Task: estimate the PBEsol result for Al substituting for Be in BeZn2S3 (Imm2) (1 in 5).
Answer: calculated largest gap near EF 2.735 eV and calculated E_LUMO − E_HOMO 0.000 eV

Q: What does AM05 give for a Cd_Hg^{×} center in ordered Cd0.25Hg0.25Zn0.5Te (Amm2, #38) (calculated in a cell of 32 atoms)?
A: The calculated largest gap near EF is 0.660 eV and the calculated E_LUMO − E_HOMO is 0.660 eV.